First-principles data

## Zr₂CaBaO₆ in Amm2, no. 38
MACE-MPA-0 (machine-learned potential) results
remark: without LO-TO splitting
highest zone-center phonon: 757 cm-1

## ScInBN₃ in Cm, no. 8
PET-OMAD-S+D3(BJ) (machine-learned potential) results
volume: 11.1 Å³/atom

## MgCr6Al2GaAs3 in P-6m2, +1% biaxial strain in the (0001) plane, other dimensions held
PBE results
density of states within about 0.4 eV of the Fermi level: 0.748 states/eV per atom
energy relative to the unstrained cell: 3.213 meV/atom
mean in-plane stress, positive in tension: 3.648 GPa

## AlIn₂As₃ in I4̄m2, no. 119, uniaxial [110] strain of -3%
rev-vdW-DF2 results
remark: without LO-TO splitting
highest zone-center phonon: 341 cm-1

## MoHfNa₂O₆ in R3, no. 146
PET-OMat-S (machine-learned potential) results
volume: 12.2 Å³/atom

## Mn₂GdSb₂ in P3̄m1, no. 164
WC results
density of states at the Fermi level: 1.781 states/eV per atom
spin polarisation near the Fermi level: -74.75 %
largest spin moment on one atom: 6.950 μB

## SbGaSe₂Te, atomically thin sheet, under an in-plane biaxial strain of -0.5%
MACE-MPA-0 (machine-learned potential) results
energy relative to the unstrained cell: 0.332 meV/atom
mean in-plane stress, positive in tension: -0.394 N/m

## Nb₃Ti₂CN₄ in Immm, no. 71, ε_biax = +2.4% in the (010) plane
PET-OMAD-S (machine-learned potential) results
volume: 10.6 Å³/atom

## AlWN₂ in P3m1, no. 156
PBEsol results
volume: 11.1 Å³/atom

## PdK₂C₂ in P3̄m1, no. 164
PBEsol results
volume: 23.4 Å³/atom

## ZrAl₂MgO₆ in R32, no. 155, external pressure of 1.5 GPa
HSE06@PBE results
calculated smallest direct gap: 5.632 eV

## germania (GeO₂), atomically thin sheet
PBE+SOC results
electron affinity: 5.45 eV